Compound; Space group; System; Functional; Remark; Result
intermetallic Ca₄Cd₃Ag; Im-3m; -; DFT-r2SCAN; -; "D(E) averaged from about 0.4 eV below to about 0.4 eV above E_F 0.660 states/eV per atom; ΔE_mix vs. Pm-3m CaAg and Pm-3m CaCd 13.11 meV atom⁻¹"
intermetallic TiVW(100) surface; P4/nmm; 7.7 Å film; DFT-PBEsol; -; workfunction 3.76 eV
copper(II) molybdate (CuMoO₄); Cmcm; (100)-oriented surface, 8.4 Å film; DFT-PBEsol; doubtful; highest spin magnetic moment among all atomic sites 0.442 Bohr magnetons
Ti23SbAl8C16; P3m1; -; DFT-PBEsol; -; D(E) averaged from about 0.4 eV below to about 0.4 eV above E_F 0.334 states/eV per atom
PdSnS4; C2/m; -; HSE06+D3(BJ); -; "calculated largest E_g near the Fermi energy 1.114 eV; calculated energy gap between occupied and unoccupied states 1.114 eV"
Ti8CoNi3; C2/m; -; MACE-MPA-0 (machine-learned potential); -; E_form -0.29 eV per atom
intermetallic TaVW₄(110) surface; P4/mmm; 6.7 Å film; r²SCAN+SOC; -; D(E) averaged from about 0.2 eV below to about 0.2 eV above E_F 0.883 states/eV per atom
calcium scandium osmium oxide (Ca₂ScOsO₆); P2₁/c; (010)-oriented surface, 8.4 Å film; DFT-r2SCAN; not the ground state; surface energy per unit area 1.60 J/m2
BaBe2N2; I4/mcm; -; DFT-HSE06; -; mean atomic volume 13.3 Å^3/atom
lead tin telluride (Pb₅SnTe₆); C2/m; (010)-oriented surface, 13.6 Å film; DFT-PBEsol; -; ionization potential 4.52 eV
barium magnesium gold silicide (Ba₂MgAu₆Si); R-3m; -; SevenNet-0 (machine-learned potential); -; mean atomic volume 25.6 Å^3/atom
CdHg₃S₂Te₂; R3m; -; MS1; -; calculated energy gap between occupied and unoccupied states 0.000 eV
intermetallic Y₃Ru₂Ni(110) surface; P4/mmm; 9.5 Å film; MVS; -; workfunction 3.57 eV
sodium strontium rhodium fluoride (NaSrRhF₆); P312; point defect Oᵢ (q = 0), 27-atom cell, from the pure elements; SevenNet-l3i5 (machine-learned potential); -; formation enthalpy 1.25 eV
MoNi2Si2; P4/mbm; As substituting for Si, 1 in 12; r²SCAN+SOC; -; D(E) averaged from about 0.4 eV below to about 0.4 eV above E_F 0.267 states/eV per atom
intermetallic SrTl(110) surface; Pm-3m; 11.4 Å film; DFT-HSE06; doubtful: it includes the strain energy of another functional's geometry; surface energy per unit area 0.51 J/m2